## Ba2HBr2F (P4/nmm, no. 129)
first-order quasi-harmonic phonons in HSE06 (with r2SCAN's k-mesh correction) results
fraction of the positive expansion contribution compensated by NTE modes (mode Grüneisen parameter γ_i < 0) at 300 K, calculated with HSE06: 0.00 %
α_a(300 K) from HSE06: 26.4 10⁻⁶/K
coefficient of linear thermal expansion α_b along b at 300 K calculated with the HSE06 hybrid functional: 26.4 10⁻⁶/K
thermal expansion coefficient along the c axis at 300 K (HSE06): 22.4 10⁻⁶/K
lowest principal CTE at 300 K (HSE06): 22.4 10⁻⁶/K
HSE06 maximum directional coefficient of thermal expansion at 300 K: 26.4 10⁻⁶/K